Computed values

crystal, symmetry, system, functional, remark, result
the gas-phase reaction PbEt2 → PbHEt + C2H4, -, -, transition-state theory on CCSD(T)//PBE0-D3(BJ), not checked against measurements; the saddle lies below the separated products, base-10 logarithm of the high-pressure limiting rate constant (in s⁻¹) at 200 °C 1.9; base-10 logarithm of the high-pressure limiting rate constant (in s⁻¹) at 300 °C 3.9; base-10 logarithm of the high-pressure limiting rate constant (in s⁻¹) at 400 °C 5.3
gaseous InMe2(iBu)⁺, -, "doublet, cation of: isobutyldimethylindium", ωB97X-D3(BJ), -, Hirshfeld atomic charge of In 0.73 e; Hirshfeld charge q(CH3) of each methyl ligand -0.04 e; Hirshfeld charge on the isobutyl ligand 0.34 e; Hirshfeld spin on In 0.14; Hirshfeld spin on each CH₃ ligand 0.04; Hirshfeld spin population on the isobutyl ligand 0.77
hydrogenated amorphous silicon carbonitride (SiCN:H) with 21% H (modelled as Si46N32C26H28), -, "one CO molecule, at one cell's lowest site, centred 2.15 Å from the nearest atom of the undisturbed glass, closest contact O to H 2.08 Å, at rest", r2SCAN+rVV10, "the glass is a bond-switching model; for the intact gas, which may also react with the glass", total Bader charge of the molecule -0.08 e; molecular bond length d 1.139 Å; max. atomic displ. (host atoms) 0.19 Å; glass strain energy 0.05 eV
clean Si(001)-(2×1), -, "reaction SiH3CH3(g) → SiH2CH3* + H* (dissociative adsorption; SiH2CH3 goes to the Ge atom and H to the Si atom) at the two atoms of one dimer (bare Si and bare Ge), 2.36 nm² cell", transition-state theory on HSE06-D3(BJ)//r2SCAN+rVV10, r2SCAN+rVV10 missed its lab check on barriers, "log₁₀ of the first-order rate constant for reaction from the adsorbed state, in s⁻¹, at 800 °C 10.2; log₁₀ of the first-order rate constant for reaction from the adsorbed state, in s⁻¹, at 1000 °C 10.5"
"amorphous TiO2 with 4.1 OH per nm², carrying the product of Mo(CO)6 → Mo(CO)5* + CO", -, "reaction Mo(CO)5* + H2 → Mo(CO)5(H2) (which leaves the surface), 1.46 nm² cell, gas at 10 Pa", transition-state theory on rev-vdW-DF2//r2SCAN+rVV10, not checked against measurements; one patch of a glass that a learned potential made, "common logarithm of the net per-site reaction rate in s⁻¹ at 150 °C, competition from other reactions ignored -4.5; common logarithm of the net per-site reaction rate in s⁻¹ at 250 °C, competition from other reactions ignored -2.9; common logarithm of the net per-site reaction rate in s⁻¹ at 350 °C, competition from other reactions ignored -1.8; common logarithm of the net per-site reaction rate in s⁻¹ at 450 °C, competition from other reactions ignored -0.9"
hydrogenated amorphous silicon carbonitride (SiCN:H) with 39% H (modelled as Si36N22C28H54), -, "reaction Si-N + HF → Si-F + H-N of one molecule with one Si-N bond, at one 1.77 Å bond picked for a low transition state, with the attacked Si bonded to 1 H and 3 N, and the leaving N to 1 H and 2 Si at angles of 114° and 126° to the bond", r2SCAN+rVV10, the glass is a bond-switching model, zero-point contribution to the precursor-state energy (referenced to the gas-phase molecule and pristine glass) 0.07 eV; change in zero-point energy on reaction (from the free molecule and the empty glass) 0.12 eV
"Se–Xe pair (neutral atoms, isolated)", -, "lowest electronic state found, classical scattering by the repulsive part of the potential, by centre-of-mass energy", scalar-relativistic CCSD(T), not checked against measurements, MTCS at 100 eV 5.35 Å²; MTCS at 300 eV 3.28 Å²
4H-SiC, -, "F-on-C substitution, 4H polytype, charge +2, spin 1/2, on the quasi-cubic site of C, about Cs symmetry, nucleus: Si with 3 C at 1.82 to 1.84 Å, with the most spin, mean of 2 alike", PBEsol on HSE06 geometries, this charge is never the stable one; the isotropic part lacks core polarization, isotropic HFCC of ²⁹Si -79.0 MHz; silicon-29 dipolar hyperfine coupling constant (A∥ − A_iso)/2 -28.4 MHz
clean Ru(0001), -, "reaction [C2H3O2]* + HfCp2Cl2 → Cl* + [C2H3O2]Hf(C5H5)2Cl* (HfCp2Cl2 = dichlorobis(cyclopentadienyl)hafnium) at a full inhibitor layer of acetic acid (bound by AcOH → C2H3O2* + ½ H2; 7.6 per nm²), less one molecule per cell,, 1.57 nm² cell", r2SCAN+rVV10, not checked against measurements, energy of the adsorbed products relative to the separated reactants -0.99 eV
nitrogen incorporated in place of oxygen in an amorphous Ga-Zn-O network (Ga-to-Zn ratio of 1 to 1), -, "at an O site originally bonded to Ga at 1.91 Å, Zn at 1.98 Å, Zn at 2.00 Å, Zn at 2.02 Å", HSE06 (relaxed in HSE06), "a learned potential made the glass; not checked against measurements, and a related check on crystals missed; one site in one model", donor ionization energy (+/0) 0.73 eV; acceptor level (0/-) below E_c 1.07 eV; transition level (+/-) above E_v 1.70 eV; donor level (+/0) above E_v 1.87 eV; acceptor ionization energy (0/-) 1.52 eV
Sb in place of one Al atom 4.3 Å below the Al/Rh-terminated RhAl(110) surface, -, -, r2SCAN+rVV10 on rescaled rev-vdW-DF2 geometries, the same calculation in rev-vdW-DF2 missed its lab check on pure metals, "Sb-on-Al defect formation energy E_f (chemical potentials: gas-phase SbH3 − 3/2 H2 for Sb, elemental solid for Al) 1.56 eV"
H2F3⁻-mediated Ge–Si bond scission in the SiGe model cluster Ge(SiH3)(OH)2-SiH3 in water, -, "3 further explicit waters, etchant at 1 mol/L, direct path with no adduct", PBE0-D3(BJ)/SMD//B3LYP-D4, this method missed its lab check; ωB97M-V's barriers for Ge and SiGe are far above those from measured etch rates, Gibbs energy of activation at 25 °C taken as the largest increase from the reactants or any preceding minimum 136.9 kJ mol⁻¹; lg(k/s⁻¹) per bond from Eyring theory at 25 °C and c(etchant) = 1 mol/L -11.2
amorphous InGaZnO4, -, "O atom (bonded to 2 In, 1 Ga and 1 Zn; 3.42 Å from the defect) at an O vacancy holding one H (charge -1; as H on metal; the missing O was bonded to 3 In and 1 Ga; nearest metals Ga at 1.5 Å, Zn at 1.9 Å, Ga at 2.2 Å, Zn at 3.2 Å and Ga at 3.3 Å)", HSE06 on r2SCAN geometries, "such values missed their lab check; a learned potential made the glass; metals trap two of the electrons, and in HSE06 such forms are almost never as stable as charge +1; the sign means little, as η is near 1", oxygen-17 quadrupolar coupling C_Q 2.18 MHz
m-ZrO2, -, "Ca-on-Zr substitution, in its lowest form at each charge", DD-r2SCAN, a doubtful state; not checked against measurements, "minimum principal component of the elastic dipole tensor for q = 0 (positive = expansive) -0.4 eV; second-largest principal component of the elastic dipole tensor for charge state 0 (positive if the defect expands the lattice) 8.7 eV; highest principal component of the elastic dipole tensor, P_max (charge state 0, positive for expansion of the host) 16.6 eV"
amorphous In-Zn-O with In:Zn = 1:5, -, "H atom (neighbours Zn at 1.71 Å (which has 3 O), Zn at 1.75 Å (3 O); nearest O at 2.89 and 2.90 Å) at an O vacancy holding one H (charge +1; as H on metal; the missing O was bonded to 4 Zn; nearest metals Zn at 1.8 Å, Zn at 1.8 Å, Zn at 2.4 Å, Zn at 2.9 Å and Zn at 3.1 Å)", LAK on r2SCAN geometries, "such values missed their lab check, which had only other elements; a learned potential made the glass", quadrupolar coupling C_Q(²H) 0.044 MHz; asymmetry parameter η of the electric field gradient tensor 0.79
gaseous InMeF, -, name: fluoro(methyl)indium, binary-encounter-Bethe (BEB) theory on Hartree-Fock orbitals with an ωB97M-V threshold, not checked against measurements, "σ_ion (total, electron impact, 10 eV) 0.229 Å²; σ_ion (total, electron impact, 12 eV) 0.540 Å²; σ_ion (total, electron impact, 15 eV) 1.09 Å²; σ_ion (total, electron impact, 20 eV) 2.61 Å²; σ_ion (total, electron impact, 30 eV) 4.80 Å²; σ_ion (total, electron impact, 50 eV) 6.99 Å²"
(111)-oriented TiN with O on every N site of the next growth layer and H attached to one of every three such O atoms, -, "surface Ti atom (bonded to 3 O, and to 2 F and N of the adsorbate; 0.9 Å above the adsorbate-free surface's top heavy atom) beside reacted NF3 (split into F2N (on Ti) and F (on Ti)), coverage 1.08 per nm²", r2SCAN ΔSCF on r2SCAN+rVV10 geometries, "its lab check passed, but had no case like this; an idealized termination; its calibration, in a metal, may not carry over; other products may be lower", titanium 2p3/2 electron binding energy below the Fermi level after calibration against a single experimental peak 456.21 eV
Mo2N, "I41/amd, tetragonal", "vacancy-mediated Au diffusion, on Mo's site, paired with a vacancy of Mo", RPBE on r2SCAN geometries, "not checked against measurements; the host's order may not be its lowest; the perfect host can distort, which makes this less sure; the ideal crystal is unstable in this method; may not be converged with the cell's size", solute–vacancy binding energy (positive = attractive) 0.68 eV
"Fe–Tc pair (neutral atoms, isolated)", -, "lowest electronic state found, relative to the separate atoms", scalar-relativistic ωB97M-V, not checked against measurements, interaction energy at a separation of 0.25 Å 11323.4 eV; interaction energy at a separation of 0.3 Å 7317.5 eV; interaction energy at a separation of 0.35 Å 4895.7 eV; interaction energy at a separation of 0.4 Å 3411.0 eV; interaction energy at a separation of 0.45 Å 2434.5 eV; interaction energy at a separation of 0.5 Å 1780.8 eV
the second transition state in the aqueous cleavage of the Si-O bond of Si(OH)3-OAs(OH)2 (a cluster model of arsenic-doped oxide) by HF2⁻, -, "3 further explicit waters, etchant at 1 mol/L, associative path; at this point: H transfer", ωB97M-V/SMD//B3LYP-D4, -, Wiberg bond index of the Si–O bond to the leaving group 0.45; IAO charge on the central Si atom 1.90 e; partial charge on the leaving oxygen from intrinsic atomic orbital analysis -0.85 e
clean Co(0001), -, "surface Co atom (bonded to 9 Co, and to B of the adsorbate; 0.1 Å above the adsorbate-free surface's top heavy atom; one of 2 alike) beside reacted B2H6 (split into B2H5 (on Co) and H (on Co)), coverage 1.19 per nm²", RPBE ΔSCF on r2SCAN+rVV10 geometries, "its lab check passed, but had no case like this; other products may be lower; about the mean of a spin-split line", ΔBE(Co 2p3/2) vs. the substrate peak -0.18 eV
a-SiO2, -, "reaction Si-O + H2 → Si-H + H-O of one molecule with one Si-O bond, at one 1.64 Å bond picked for a low product, with the attacked Si bonded to 4 O, and the leaving O to 2 Si at an angle of 157° to the bond", PBE0-D3(BJ) on r2SCAN+rVV10 geometries, not checked against measurements; a learned potential made the glass, reactant complex energy with respect to the isolated molecule and the empty glass 0.08 eV
"Si(100)(2×1)-H, one H atop each dimer atom", -, "etch step H2O2(g) → H2O (near the surface, with no covalent bond to it) + O (on a further Si and a further Si), with the surface's Si-Si parted (the first reaction of H2O2 near the Si-Ge back bond of (*Ge)2(*SiH)SiH; Ge in place of two of the site's Si neighbours), 1.18 nm² cell", RPBE//r2SCAN+rVV10, not checked against measurements, adsorption energy before reaction (negative if bound) 0.13 eV; reaction energy from the separated reactants to the product -3.98 eV
the gas-phase dissociative electron attachment e⁻ + GaBr3(C2H4) → GaBr2(C2H4) + Br⁻, -, -, ωB97M-V//ωB97X-D3(BJ), not checked against measurements, thermodynamic threshold energy at 0 K 0.23 eV
the reaction MoH(Cp)* → Mo(Cp)* + H* on Si-terminated tetragonal MoSi2(112), -, -, optB88-vdW//rev-vdW-DF2, the same calculation in rev-vdW-DF2 missed its lab check, "E_TS − E_IS, with the adsorbed reactant as initial state 0.06 eV"
gaseous Al(OEt), -, name: ethoxoaluminium, binary-encounter-Bethe (BEB) theory on Hartree-Fock orbitals with an ωB97M-V threshold, not checked against measurements, "rate coefficient for ionization by electron impact (Maxwell–Boltzmann distribution, k_BT_e = 2 eV) 4.8e-16 m³/s; rate coefficient for ionization by electron impact (Maxwell–Boltzmann distribution, k_BT_e = 3 eV) 3.1e-15 m³/s; rate coefficient for ionization by electron impact (Maxwell–Boltzmann distribution, k_BT_e = 5 eV) 1.7e-14 m³/s; rate coefficient for ionization by electron impact (Maxwell–Boltzmann distribution, k_BT_e = 10 eV) 7.7e-14 m³/s"
"CCHCHC(ads) on TiSi2(021) (C49 structure, Si termination, a < c < b)", -, -, rev-vdW-DF2, -, "d(C_ads–Si_surf), shortest 1.87 Å; d(C_ads–Ti_surf), shortest 2.26 Å; longest carbon-carbon bond length in the adsorbate 1.50 Å; C–H bond length in the adsorbate 1.09 Å"
H migration (outward) at Mo3Si(110) (Si termination), -, "1.5 H atoms/nm², from its most stable site up to 2.15 Å deep to that on the surface, no tunneling", RPBE + harmonic transition-state theory on rescaled rev-vdW-DF2 geometries and vibrations, not checked against measurements, decadic logarithm of the 200 °C rate coefficient in s⁻¹ 12.1; decadic logarithm of the 300 °C rate coefficient in s⁻¹ 12.3; decadic logarithm of the 400 °C rate coefficient in s⁻¹ 12.5
YAl2, "Fd-3m, cubic", interstitial N atom, r2SCAN + defect scattering theory, not checked against measurements, dilute-limit defect resistivity per at.% 32.1 μΩ cm per at.%
the reaction cyclo[CH(SiI3)CHCHCHCH]* → (Cp)* + SiI3* on Si-terminated MnP-type RhSi(011) (axes b < a < c), -, -, optB88-vdW//rev-vdW-DF2, the same calculation in rev-vdW-DF2 missed its lab check; a reactant or product has no intact minimum, "E_TS − E_IS, with the adsorbed reactant as initial state 1.03 eV; E_TS − E(gas-phase reactant) -0.94 eV"
"Tc–Bi pair (neutral atoms, isolated)", -, "lowest electronic state found, head-on collision, by centre-of-mass energy", scalar-relativistic PBE0, "not checked against measurements; lacks spin-orbit coupling, which matters here", minimum internuclear distance at a collision energy of 1 eV 2.064 Å; minimum internuclear distance at a collision energy of 3 eV 1.968 Å; minimum internuclear distance at a collision energy of 10 eV 1.791 Å; minimum internuclear distance at a collision energy of 30 eV 1.563 Å; minimum internuclear distance at a collision energy of 100 eV 1.270 Å
vacancy of S beside a vacancy of S across the layer in free-standing monolayer 2H-MoS2, -, -, rev-vdW-DF2, such values missed their lab check, acceptor ionization energy (0/-) 1.53 eV; acceptor level (0/-) below E_c 0.19 eV; (0/-1) transition level referenced to vacuum -4.63 eV